DFT results

Calculations on the reaction Ta(NMe2)5 → Ta(NMe2)4* + NMe2* (Ta(NMe2)5 = pentakis(dimethylamido)tantalum) at a full inhibitor layer of aniline (bound by aniline → C6H6N* + ½ H2; 5.4 per nm²) on clean Cu(111) (supercell area 1.48 nm², p_gas = 10 Pa) with transition-state theory on rev-vdW-DF2//r²SCAN+rVV10 (remark: not checked against measurements; a higher saddle may lie on the way; a product has no bond to the surface, and might desorb; a surface atom is drawn up, over an unknown barrier; an unconfirmed saddle; the product can fall back, so it assumes a further step that takes 1 s; with estimated vibrations) yield a base-10 logarithm of the per-site net rate in s⁻¹ at 150 °C, assuming no competing reactions of -35.3, a base-10 logarithm of the per-site net rate in s⁻¹ at 250 °C, assuming no competing reactions of -31.4 and a base-10 logarithm of the per-site net rate in s⁻¹ at 350 °C, assuming no competing reactions of -28.8. Calculations on the reaction C3H4F3S* → C3H3F3 + S* + H* at a full inhibitor layer of CF3C2H4SH (bound by CF3C2H4SH + OH* → C3H4SF3* + H2O; 3.3 per nm²) on amorphous HfO2 surface bearing 6.7 OH groups per nm² (1.19 nm² supercell) with transition-state theory on HSE06-D3(BJ)//r²SCAN+rVV10 (remark: r2SCAN+rVV10 missed its lab check on layers' densities and losses; one patch of a glass that a learned potential made; the loss may only thin the layer; with estimated vibrations) yield a base-10 logarithm of the per-site net rate in s⁻¹ at 150 °C, assuming no competing reactions of -10.6, a base-10 logarithm of the per-site net rate in s⁻¹ at 250 °C, assuming no competing reactions of -6.2, a base-10 logarithm of the per-site net rate in s⁻¹ at 350 °C, assuming no competing reactions of -3.2 and a base-10 logarithm of the per-site net rate in s⁻¹ at 450 °C, assuming no competing reactions of -1.0. Calculations on the reaction Mo(C6H6)(C6H6·H)* + H2 → Mo(C6H6·H)(H2)* + C6H6 (with the co-reactant's H-H bond parted) on methylated amorphous SiO2 (a model of SiOCH), with 2.8 Si-CH3 and 1.4 OH per nm², carrying the product of O-H* + Mo(C6H6)2 → O-Mo(C6H6)(C6H6·H)* (supercell area 1.45 nm², p_gas = 10 Pa) with transition-state theory on r²SCAN+rVV10 (remark: not checked against measurements; a lower path may exist; one patch of a glass that a learned potential made; the adsorbed product is no minimum; the slab may have a lower form) yield a base-10 logarithm of the per-site net rate in s⁻¹ at 150 °C, assuming no competing reactions of -5.8, a base-10 logarithm of the per-site net rate in s⁻¹ at 250 °C, assuming no competing reactions of -4.0, a base-10 logarithm of the per-site net rate in s⁻¹ at 350 °C, assuming no competing reactions of -2.7 and a base-10 logarithm of the per-site net rate in s⁻¹ at 450 °C, assuming no competing reactions of -1.8. Calculations on the reaction [C4H9S]* + SiH(NMe2)3 → NMe2* + [C4H9S]SiH(NMe2)2 (SiH(NMe2)3 = tris(dimethylamino)silane) at a full inhibitor layer of butanethiol (bound by BuSH → C4H9S* + ½ H2; 5.7 per nm²), less one molecule per cell, on clean Ru(0001) (1.57 nm² supercell) with r²SCAN+rVV10 (remark: not checked against measurements; from a constrained structure, not a true saddle) yield an ETS relative to the separated reactants of 3.87 eV and an activation energy Ea referenced to the adsorbed state of 4.47 eV. With transition-state theory on HSE06-D3(BJ)//r²SCAN+rVV10, we obtain for the reaction O-[C3H9Si]* + ZnEt2 → O-ZnEt* + [C3H9Si]Et (ZnEt2 = diethylzinc) at a full inhibitor layer of (dimethylamino)trimethylsilane (bound by SiMe3(NMe2) + H* → SiC3H9* + C2H7N; 2.7 per nm²) on amorphous Al2O3 surface bearing 7.2 OH groups per nm² (supercell area 1.11 nm², p_gas = 10 Pa) (remark: not checked against measurements; one patch of a glass that a learned potential made; the slab has a lower form; with estimated vibrations) a common logarithm of the forward reaction rate coefficient (per second, from the adsorbed state) at 250 °C of -7.0. Calculations on dimethylbis(methylcyclopentadienyl)hafnium adsorbed on a full inhibitor layer of acetic acid (bound by AcOH → C2H3O2* + ½ H2; 7.4 per nm²) on clean W(110) (supercell area 1.48 nm², p_gas = 10 Pa) with transition-state theory on optB88-vdW//r²SCAN+rVV10 (remark: not checked against measurements; its electronic state is in doubt; with estimated vibrations) yield a base-10 logarithm of the equilibrium fractional coverage of the intact adsorbate at 250 °C, without reactions of -9.4. With transition-state theory on optB88-vdW//r²SCAN+rVV10, we obtain for the reaction Hf(NMe2)4 → Hf(NMe2)3* + NMe2* (Hf(NMe2)4 = tetrakis(dimethylamido)hafnium) at a full inhibitor layer of aniline (bound by aniline → C6H6N* + ½ H2; 3.9 per nm²) on bare cubic TaN(100), distorted (1.54 nm² cell, gas at 10 Pa) (remark: not checked against measurements; a structure isn't fully relaxed; from a constrained structure, not a true saddle; its electronic state is in doubt; the ideal slab's distortion is peculiar to this cell; with estimated vibrations) a common logarithm of the forward reaction rate coefficient (per second, from the adsorbed state) at 250 °C of -31.6. With rev-vdW-DF2//r²SCAN+rVV10, we obtain for the reaction [C6H6N]* + NiCp2 → C5H5* + [C6H6N]Ni(C5H5) (NiCp2 = bis(cyclopentadienyl)nickel) at a full inhibitor layer of aniline (bound by aniline → C6H6N* + ½ H2; 4.5 per nm²) on pristine TiN(100) (1.78 nm² supercell) (remark: not checked against measurements; a structure isn't fully relaxed; from a constrained structure, not a true saddle) an ETS relative to the separated reactants of 4.17 eV. Calculations on the reaction O-H* + Hf(NMe2)4 → O-Hf(NMe2)3* + HNMe2 (Hf(NMe2)4 = tetrakis(dimethylamido)hafnium) at a full inhibitor layer of (dimethylamino)trimethylsilane (bound by SiMe3(NMe2) + H* → SiC3H9* + C2H7N; 2.3 per nm²) on hydroxylated rutile SnO2(110) (4.7 terminal and 4.7 bridging OH per nm²) (supercell area 1.29 nm², p_gas = 10 Pa) with transition-state theory on optB88-vdW//r²SCAN+rVV10 (remark: not checked against measurements; a product has no bond to the surface, and might desorb; a surface atom is drawn up, over an unknown barrier; from a constrained structure, not a true saddle; may be too low, as electrons probably enter the slab's coarsely sampled conduction band; sensitive to the slab's thickness; with estimated vibrations) yield a base-10 logarithm of the per-site net rate in s⁻¹ at 250 °C, assuming no competing reactions of -21.4 and a base-10 logarithm of the per-site net rate in s⁻¹ at 350 °C, assuming no competing reactions of -18.8. Calculations on the reaction MoCl5 → MoCl4* + Cl* on Co(0001) surface with a full monolayer of hydrogen adsorbed at fcc sites (0.84 nm² supercell) with r²SCAN+rVV10 (remark: this method missed its lab check on barriers; the saddle may be that of another motion) yield an ETS relative to the separated reactants of -0.20 eV. Calculations on the reaction [C4H9S]* + Ru(tmm)(CO)3 → [C4H9S]Ru(tmm)(CO)2* + CO (Ru(tmm)(CO)3 = tricarbonyl(trimethylenemethane)ruthenium) at a full inhibitor layer of butanethiol (bound by BuSH → C4H9S* + ½ H2; 5.0 per nm²), less one molecule per cell, on Mo(110)-(2×1)-O (0.5 ML, threefold hollow sites) (supercell area 1.82 nm², p_gas = 10 Pa) with transition-state theory on optB88-vdW//r²SCAN+rVV10 (remark: not checked against measurements; a higher saddle may lie on the way; an unconfirmed saddle; the reference layer relaxed to a lower form; with estimated vibrations) yield a base-10 logarithm of the per-site net rate in s⁻¹ at 150 °C, assuming no competing reactions of -20.1, a base-10 logarithm of the per-site net rate in s⁻¹ at 250 °C, assuming no competing reactions of -16.5 and a base-10 logarithm of the per-site net rate in s⁻¹ at 350 °C, assuming no competing reactions of -14.0. Calculations on the reaction Hf(NMe2)4 → Hf(NMe2)3* + NMe2* (Hf(NMe2)4 = tetrakis(dimethylamido)hafnium) at a full inhibitor layer of pyridine (bound by pyridine → C5H4N* + H*; 2.0 per nm²) on amorphous MoO3 with 4.1 × 10¹⁴ OH/cm² (model of Mo native oxide) (supercell area 1.46 nm², p_gas = 10 Pa) with transition-state theory on optB88-vdW//r²SCAN+rVV10 (remark: not checked against measurements; a structure isn't fully relaxed; a surface atom is drawn up, over an unknown barrier; from a constrained structure, not a true saddle; its electronic state is in doubt; one patch of a glass that a learned potential made; the product can fall back, so it assumes a further step that takes 1 s; with estimated vibrations) yield a base-10 logarithm of the per-site net rate in s⁻¹ at 250 °C, assuming no competing reactions of 2.3 and a base-10 logarithm of the per-site net rate in s⁻¹ at 350 °C, assuming no competing reactions of -0.6.